Calculated properties

a shorted capacitor of tetragonal (P4mm) BaTiO3 (001) on SrO-ended SrRuO3(001) and under SrO-ended SrMoO3(001), 17 cation planes thick, ending in TiO2, cubic perovskite SrRuO3 and cubic perovskite SrMoO3 strained to fit the film, abrupt single-domain model, polarized away from the top interface, reached by spontaneous reversal from the opposite polarity / r²SCAN+rVV10 (remark: not checked against measurements) / mid-film ε⊥ (vs. bulk clamped to the film's in-plane lattice): -0.3 % / average out-of-plane polar cation–anion displacement in the bulk: 0.14 angstrom
capacitor stack at 0 V (film: wurtzite Zn0.67Mg0.33O (0001), both electrodes: B-terminated ZrB2 (0001)), 8 cation layers thick, ordered alloy with zigzag minority-cation chains, AlB2-type ZrB2 strained to match the film, abrupt interfaces, single domain / r²SCAN+rVV10 (remark: not checked against measurements) / mid-film ε⊥ (vs. bulk clamped to the film's in-plane lattice): 0.9 % / average out-of-plane polar cation–anion displacement in the bulk: 0.61 angstrom
ZrN/Al0.75Y0.25N/ZrN stack in short circuit ((0001)-oriented wurtzite film, Zr-terminated (111) electrodes), idealized single-domain stack with sharp interfaces, film of 8 cation planes with minority cations ordered in zigzag chains, its in-plane lattice imposed on ZrN (NaCl prototype) / r²SCAN+rVV10 (remark: not checked against measurements) / mid-film ε⊥ (vs. bulk clamped to the film's in-plane lattice): 0.4 % / average out-of-plane polar cation–anion displacement in the bulk: 0.57 angstrom